Computed values

Task: estimate the r2SCAN result for orthorhombic Mg11Ni4Sn9 (space group Cmmm).
Answer: mean Bader basin volume (Mg) 7.0 Å³, mean Bader basin volume (Ni) 23.7 Å³ and mean Bader basin volume (Sn) 35.0 Å³

Task: estimate the r2SCAN result for orthorhombic Li5PS4Cl2 (space group Amm2).
Answer: mean Bader basin volume (Li) 3.7 Å³, mean Bader basin volume (P) 10.4 Å³, mean Bader basin volume (S) 32.2 Å³ and mean Bader basin volume (Cl) 32.4 Å³

Task: estimate the r2SCAN result for Sb6O13 (space group P21/m).
Answer: mean Bader basin volume (Sb) 12.0 Å³ and mean Bader basin volume (O) 14.3 Å³

Task: estimate the r2SCAN+rVV10 result for SrGeBi (space group Cmcm).
Answer: mean Bader basin volume (Sr) 20.7 Å³, mean Bader basin volume (Ge) 30.5 Å³ and mean Bader basin volume (Bi) 37.9 Å³